First-principles data

r2SCAN with semicore states gives an O atom (bonded to 3 Ga and 1 Zn at 1.88 to 2.03 Å) in amorphous 1:4:1 indium-gallium-zinc oxide (defect-free, quenched sample 1) (remark: such values missed their lab check; a learned potential made the glass) a ¹⁷O C_Q of -2.58 MHz.
optB88-vdW//r2SCAN+rVV10 predicts that the reaction Ru(C5H5)* + H2 → RuH* + CpH on methylated amorphous SiO2 (a model of SiOCH), with 2.8 Si-CH3 and 1.4 OH per nm², carrying the product of O-H* + RuCp2 → O-Ru(C5H5)* + CpH (1.45 nm² cell) (remark: not checked against measurements; a lower path may exist; a spin crossing wasn't calculated; its electronic state is in doubt; one patch of a glass that a learned potential made; the slab may have a lower form) has an Ea from the adsorbed state of 1.35 eV and a TS energy relative to separated reactants of 1.00 eV.